Relaxed structures from a DFT study of Cu substituting for Co at the Σ9 (221)[1-10] symmetric tilt grain boundary in fluorite CoSi2

They can include metastable forms and reference structures, such as a clean host or a free molecule. Learned potentials proposed many of the starting structures, and made any amorphous part.

A slab (Co83CuSi168), relaxed in r2SCAN with the first 42 atoms held:
252
Lattice="11.276 0 0 0 11.276 0 0 0 37.57" pbc="T T F"
Si 0.838 6.887 16.794
Si 4.597 6.887 16.794
Si 8.356 6.887 16.794
Si 2.748 1.218 16.913
Si 6.507 1.218 16.913
Si 10.266 1.218 16.913
Co 0.875 2.453 17.428
Co 4.633 2.453 17.428
Co 8.392 2.453 17.428
Si 2.754 3.601 17.701
Si 6.513 3.601 17.701
Si 10.271 3.601 17.701
Si 0.875 9.292 17.97
Si 4.634 9.292 17.97
Si 8.392 9.292 17.97
Co 2.731 10.625 18.199
Co 6.49 10.625 18.199
Co 10.249 10.625 18.199
Si 0.838 0.519 18.541
Si 4.596 0.519 18.541
Si 8.355 0.519 18.541
Si 1.045 6.157 19.025
Si 4.804 6.157 19.025
Si 8.562 6.157 19.025
Co 2.91 4.987 19.367
Co 6.669 4.987 19.367
Co 10.427 4.987 19.367
Si 1.008 3.654 19.596
Si 4.766 3.654 19.596
Si 8.525 3.654 19.596
Si 2.888 9.239 19.865
Si 6.646 9.239 19.865
Si 10.405 9.239 19.865
Co 1.008 8.091 20.138
Co 4.767 8.091 20.138
Co 8.525 8.091 20.138
Si 2.893 6.856 20.653
Si 6.652 6.856 20.653
Si 10.41 6.856 20.653
Si 1.044 1.249 20.772
Si 4.803 1.249 20.772
Si 8.562 1.249 20.772
Si 2.748 5.024 6.491
Si 6.506 5.024 6.491
Si 10.265 5.024 6.491
Co 0.867 6.328 6.803
Co 4.626 6.328 6.803
Co 8.385 6.328 6.803
Si 2.747 7.515 7.316
Si 6.506 7.516 7.316
Si 10.264 7.516 7.316
Si 0.867 1.932 7.374
Si 4.626 1.932 7.374
Si 8.384 1.932 7.374
Co 2.746 3.15 7.702
Co 6.505 3.15 7.702
Co 10.263 3.15 7.702
Si 0.867 4.426 8.098
Si 4.625 4.426 8.098
Si 8.384 4.426 8.098
Si 2.746 10.046 8.156
Si 6.505 10.045 8.155
Si 10.263 10.046 8.156
Co 0.866 11.249 8.527
Co 4.625 11.249 8.526
Co 8.383 11.249 8.527
Si 2.746 1.251 8.993
Si 6.504 1.251 8.993
Si 10.263 1.251 8.993
Si 0.868 6.909 9.007
Si 4.627 6.909 9.007
Si 8.386 6.909 9.007
Co 2.748 8.148 9.487
Co 6.506 8.148 9.487
Co 10.265 8.148 9.487
Si 2.745 3.778 9.894
Si 6.504 3.778 9.894
Si 10.263 3.778 9.894
Si 0.867 9.399 9.897
Si 4.625 9.399 9.897
Si 8.384 9.399 9.897
Co 0.865 5.032 10.329
Co 4.624 5.032 10.329
Co 8.383 5.032 10.329
Si 0.864 0.62 10.741
Si 4.622 0.62 10.74
Si 8.381 0.62 10.741
Si 2.743 6.265 10.802
Si 6.502 6.265 10.802
Si 10.261 6.265 10.802
Co 2.742 1.881 11.198
Co 6.5 1.881 11.198
Co 10.259 1.881 11.198
Si 0.861 3.138 11.652
Si 4.62 3.138 11.652
Si 8.379 3.138 11.652
Si 2.74 8.77 11.697
Si 6.499 8.77 11.697
Si 10.258 8.77 11.697
Co 0.862 10.029 12.105
Co 4.62 10.029 12.105
Co 8.379 10.029 12.105
Si 2.741 0.002 12.517
Si 6.499 0.002 12.517
Si 10.258 0.002 12.517
Si 0.86 5.642 12.553
Si 4.619 5.642 12.553
Si 8.377 5.642 12.553
Co 2.738 6.887 13.026
Co 6.497 6.887 13.026
Co 10.256 6.887 13.025
Si 2.738 2.52 13.41
Si 6.496 2.52 13.41
Si 10.255 2.52 13.41
Si 0.857 8.155 13.439
Si 4.616 8.156 13.439
Si 8.374 8.155 13.439
Co 0.857 3.772 13.885
Co 4.615 3.772 13.886
Co 8.374 3.772 13.886
Si 0.859 10.638 14.316
Si 4.618 10.638 14.316
Si 8.376 10.638 14.316
Si 2.734 5.018 14.365
Si 6.493 5.017 14.365
Si 10.251 5.018 14.365
Co 2.738 0.627 14.717
Co 6.497 0.627 14.717
Co 10.255 0.627 14.717
Si 0.858 1.861 15.167
Si 4.617 1.861 15.167
Si 8.375 1.861 15.167
Si 2.727 7.503 15.214
Si 6.485 7.503 15.214
Si 10.244 7.503 15.214
Co 0.852 8.763 15.686
Co 4.61 8.763 15.686
Co 8.369 8.763 15.686
Si 2.732 10.016 16.049
Si 6.491 10.016 16.049
Si 10.25 10.016 16.049
Si 0.854 4.339 16.06
Si 4.613 4.34 16.06
Si 8.372 4.34 16.06
Co 2.722 5.629 16.668
Co 6.481 5.629 16.668
Co 10.239 5.629 16.667
Co 2.921 11.268 20.898
Co 6.68 11.268 20.894
Co 10.438 11.267 20.9
Si 2.913 4.376 21.517
Si 6.668 4.378 21.52
Si 10.424 4.377 21.517
Si 1.032 9.978 21.508
Si 4.789 9.979 21.505
Si 8.55 9.979 21.505
Co 1.033 3.125 21.872
Co 4.792 3.124 21.882
Co 8.55 3.124 21.882
Si 2.917 1.864 22.356
Si 6.677 1.865 22.353
Si 10.437 1.865 22.357
Si 1.027 7.5 22.4
Si 4.789 7.499 22.401
Si 8.542 7.5 22.401
Co 2.912 6.266 22.845
Co 10.421 6.266 22.845
Co 6.666 6.262 22.853
Si 1.03 5.004 23.227
Si 2.913 10.662 23.206
Si 6.673 10.657 23.199
Si 10.432 10.662 23.206
Si 4.789 4.995 23.264
Si 8.547 4.996 23.264
Co 1.036 9.412 23.682
Co 4.794 9.414 23.676
Co 8.553 9.414 23.677
Si 1.038 2.52 24.117
Si 4.798 2.515 24.13
Si 8.554 2.515 24.13
Si 6.673 8.16 24.15
Si 2.917 8.156 24.158
Si 10.429 8.156 24.158
Co 6.676 1.249 24.542
Co 2.914 1.257 24.552
Co 10.438 1.256 24.553
Si 4.796 0.004 25.014
Si 8.556 0.004 25.014
Si 2.924 5.64 25.044
Si 10.427 5.641 25.044
Si 1.039 11.272 25.022
Si 6.675 5.626 25.054
Co 1.038 4.401 25.423
Co 4.789 4.374 25.482
Co 8.563 4.374 25.482
Si 2.915 3.124 25.902
Si 6.677 3.123 25.885
Si 10.438 3.125 25.903
Si 1.038 8.767 25.908
Si 4.794 8.78 25.911
Si 8.559 8.781 25.911
Co 2.92 7.513 26.37
Co 6.678 7.524 26.355
Co 10.434 7.513 26.37
Si 2.917 0.633 26.762
Si 6.678 0.634 26.767
Si 10.44 0.633 26.762
Si 1.04 6.257 26.819
Si 4.806 6.258 26.827
Si 8.55 6.258 26.829
Co 1.042 10.641 27.237
Co 4.79 10.68 27.238
Co 8.569 10.681 27.239
Si 1.04 3.766 27.554
Si 4.78 3.749 27.69
Si 8.576 3.749 27.691
Si 2.921 9.398 27.677
Si 6.68 9.417 27.659
Si 10.44 9.398 27.678
Co 6.679 2.515 28.103
Co 2.857 2.501 28.168
Co 10.501 2.502 28.169
Si 1.042 1.175 28.535
Si 4.798 1.277 28.569
Si 8.563 1.278 28.57
Si 2.919 6.893 28.568
Si 6.679 6.899 28.554
Si 10.439 6.893 28.568
Co 1.042 5.543 29.04
Co 4.812 5.63 29.051
Co 8.546 5.63 29.054
Si 6.68 4.416 29.394
Si 10.372 4.477 29.449
Si 4.816 10.046 29.441
Si 8.544 10.044 29.442
Si 2.988 4.476 29.451
Si 1.04 10.124 29.512
Co 2.882 8.787 29.89
Co 6.68 8.775 29.854
Co 10.478 8.785 29.89
Cu 1.041 3.182 30.089
Si 1.043 7.513 30.156
Si 4.789 7.588 30.203
Si 8.572 7.587 30.205
Si 2.984 1.85 30.345
Si 6.681 1.835 30.265
Si 10.386 1.835 30.342
Co 4.799 0.669 30.779
Co 8.561 0.667 30.778
Si 3.055 10.594 31.106
Si 10.309 10.594 31.104
Si 6.681 10.65 31.072
